Calculated properties

beta-Ga2O3 (C2/m), Re on Ga's site, on the 4i site with 6 O neighbours at a mean 2.00 Å
functional: HSE
distance from the Re atom to its nearest neighbour, O (charge +1): 1.99 Å
displacement of the Re atom from the lattice site (charge +1): 0.05 Å